Experimentally, BaBiO3 (C2/m) has a bulk modulus of 157 GPa (high-pressure X-ray diffraction). r2SCAN+rVV10 gives monoclinic barium bismuth oxide (C2/m, monoclinic) a compression modulus of 124 GPa.

r2SCAN gives tetragonal La3SiN4 (I4/mcm, tetragonal) a compression modulus of 137 GPa.